DFT results

ZnGeAsP [I212121] was studied in Boltzmann equation in r2SCAN+rVV10, where its share of the lattice thermal conductivity that is tunnelling between modes at 300 K by the Boltzmann equation in r2SCAN equals 0.00 %, its ratio of the best direction's lattice thermal conductivity to the worst's at 300 K by the Boltzmann equation in r2SCAN equals 1.09, its lattice thermal conductivity in its worst direction at 300 K by the Boltzmann equation in r2SCAN equals 22.35 W/(m K), its mean width of the phonons, as a share of their frequency, at 300 K by the Boltzmann equation in r2SCAN equals 0.70 % and its mean lattice thermal conductivity at 300 K by the Boltzmann equation in r2SCAN equals 23.21 W/(m K).

indium phosphide was studied in Boltzmann equation in r2SCAN+rVV10, where its share of the lattice thermal conductivity that is tunnelling between modes at 300 K by the Boltzmann equation in r2SCAN equals 0.40 %, its ratio of the best direction's lattice thermal conductivity to the worst's at 300 K by the Boltzmann equation in r2SCAN equals 1.00, its lattice thermal conductivity in its worst direction at 300 K by the Boltzmann equation in r2SCAN equals 70.79 W/(m K), its mean width of the phonons, as a share of their frequency, at 300 K by the Boltzmann equation in r2SCAN equals 0.28 % and its mean lattice thermal conductivity in r2SCAN with dispersion forces at 300 K equals 70.8 W/(m K). In experiments on it, the thermal conductivity is 68 W/(m K) (zincblende, 298 K).

zircon (ZrSiO4) was studied in Boltzmann equation in r2SCAN, where its share of the lattice thermal conductivity that is tunnelling between modes at 300 K by the Boltzmann equation in r2SCAN equals 1.68 %, its ratio of the best direction's lattice thermal conductivity to the worst's at 300 K by the Boltzmann equation in r2SCAN equals 1.19, its lattice thermal conductivity in its worst direction at 300 K by the Boltzmann equation in r2SCAN equals 20.19 W/(m K), its mean width of the phonons, as a share of their frequency, at 300 K by the Boltzmann equation in r2SCAN equals 0.89 %, its mean lattice thermal conductivity at 300 K by the Boltzmann equation in r2SCAN equals 21.48 W/(m K) and its mean lattice thermal conductivity in r2SCAN at 300 K in grains of 20 nm equals 7.4 W/(m K). When it is measured, the thermal conductivity is 0.05 W/(cm K) (zircon, ceramic).

Within Boltzmann equation in r2SCAN, Ca2Sn3O8 [C2/m] is found to have a share of the lattice thermal conductivity that is tunnelling between modes at 300 K by the Boltzmann equation in r2SCAN of 2.56 %, a ratio of the best direction's lattice thermal conductivity to the worst's at 300 K by the Boltzmann equation in r2SCAN of 1.75, a lattice thermal conductivity in its worst direction at 300 K by the Boltzmann equation in r2SCAN of 7.33 W/(m K), a mean width of the phonons, as a share of their frequency, at 300 K by the Boltzmann equation in r2SCAN of 1.28 % and a mean lattice thermal conductivity in r2SCAN at 300 K of 10.52 W/(m K).

Zn2SeS [P3m1] was studied in Boltzmann equation in r2SCAN+rVV10, where its share of the lattice thermal conductivity that is tunnelling between modes at 300 K by the Boltzmann equation in r2SCAN equals 0.39 %, its ratio of the best direction's lattice thermal conductivity to the worst's at 300 K by the Boltzmann equation in r2SCAN equals 1.01, its lattice thermal conductivity in its worst direction at 300 K by the Boltzmann equation in r2SCAN equals 18.40 W/(m K), its mean width of the phonons, as a share of their frequency, at 300 K by the Boltzmann equation in r2SCAN equals 1.53 % and its mean lattice thermal conductivity in r2SCAN with dispersion forces at 300 K equals 18.48 W/(m K).

germanium telluride [Cmcm] was studied in Boltzmann equation in r2SCAN+D4, where its share of the lattice thermal conductivity that is tunnelling between modes at 300 K by the Boltzmann equation in r2SCAN equals 0.98 % and its mean width of the phonons, as a share of their frequency, at 300 K by the Boltzmann equation in r2SCAN equals 1.60 %.

Within Boltzmann equation in r2SCAN, MgBe2Se3 [Cc] is found to have a share of the lattice thermal conductivity that is tunnelling between modes at 300 K by the Boltzmann equation in r2SCAN of 0.97 %, a ratio of the best direction's lattice thermal conductivity to the worst's at 300 K by the Boltzmann equation in r2SCAN of 1.05, a lattice thermal conductivity in its worst direction at 300 K by the Boltzmann equation in r2SCAN of 19.01 W/(m K), a mean width of the phonons, as a share of their frequency, at 300 K by the Boltzmann equation in r2SCAN of 0.60 %, a mean lattice thermal conductivity at 300 K by the Boltzmann equation in r2SCAN of 19.45 W/(m K) and a mean lattice thermal conductivity in r2SCAN at 300 K in grains of 20 nm of 4.18 W/(m K).

K2TeSe3 [P21/c] was studied in Boltzmann equation in r2SCAN+rVV10, where its share of the lattice thermal conductivity that is tunnelling between modes at 300 K by the Boltzmann equation in r2SCAN equals 24.99 %, its ratio of the best direction's lattice thermal conductivity to the worst's at 300 K by the Boltzmann equation in r2SCAN equals 2.29, its lattice thermal conductivity in its worst direction at 300 K by the Boltzmann equation in r2SCAN equals 0.36 W/(m K), its mean width of the phonons, as a share of their frequency, at 300 K by the Boltzmann equation in r2SCAN equals 4.54 % and its mean lattice thermal conductivity at 300 K by the Boltzmann equation in r2SCAN equals 0.58 W/(m K).

CdMnAl4Se8 [P-4] was studied in Boltzmann equation in r2SCAN+rVV10, where its share of the lattice thermal conductivity that is tunnelling between modes at 300 K by the Boltzmann equation in r2SCAN equals 2.00 % and its mean width of the phonons, as a share of their frequency, at 300 K by the Boltzmann equation in r2SCAN equals 0.90 %.

Within Boltzmann equation in r2SCAN, Ho2Pt2O7 pyrochlore is found to have a share of the lattice thermal conductivity that is tunnelling between modes at 300 K by the Boltzmann equation in r2SCAN of 2.00 %, a ratio of the best direction's lattice thermal conductivity to the worst's at 300 K by the Boltzmann equation in r2SCAN of 1.00, a lattice thermal conductivity in r2SCAN at 300 K in the worst direction of 17.19 W/(m K), a mean width of the phonons, as a share of their frequency, at 300 K by the Boltzmann equation in r2SCAN of 1.40 % and a mean lattice thermal conductivity at 300 K by the Boltzmann equation in r2SCAN of 17.19 W/(m K).

Within Boltzmann equation in r2SCAN+rVV10, Sr5CrN5 [C2/m] is found to have a share of the lattice thermal conductivity that is tunnelling between modes at 300 K by the Boltzmann equation in r2SCAN of 4.97 %, a ratio of the best direction's lattice thermal conductivity to the worst's at 300 K by the Boltzmann equation in r2SCAN of 1.99, a lattice thermal conductivity in its worst direction at 300 K by the Boltzmann equation in r2SCAN of 2.46 W/(m K), a mean width of the phonons, as a share of their frequency, at 300 K by the Boltzmann equation in r2SCAN of 1.99 % and a mean lattice thermal conductivity in r2SCAN with dispersion forces at 300 K of 4.04 W/(m K).

Within Boltzmann equation in r2SCAN, SrZnPF [P4/nmm] is found to have a share of the lattice thermal conductivity that is tunnelling between modes at 300 K by the Boltzmann equation in r2SCAN of 3.00 %, a ratio of the best direction's lattice thermal conductivity to the worst's at 300 K by the Boltzmann equation in r2SCAN of 1.51, a lattice thermal conductivity in its worst direction at 300 K by the Boltzmann equation in r2SCAN of 4.47 W/(m K), a mean width of the phonons, as a share of their frequency, at 300 K by the Boltzmann equation in r2SCAN of 2.10 %, a mean lattice thermal conductivity at 300 K by the Boltzmann equation in r2SCAN of 6.00 W/(m K) and a mean lattice thermal conductivity in r2SCAN at 300 K in grains of 20 nm of 2.62 W/(m K).